DFT results

* BaSe2 (C2/c, No. 15): r2SCAN+rVV10 calculated density 4.96 g/cc, formation energy with respect to competing phases 11 meV atom⁻¹, crystal binding energy relative to isolated atoms 4.18 eV/atom; vs observed: density 4.94 g/cm³ (ThC2 type, X-ray diffraction)
* CoWI5 (Cmme, No. 67): r2SCAN+U+rVV10 E_form -0.23 eV/atom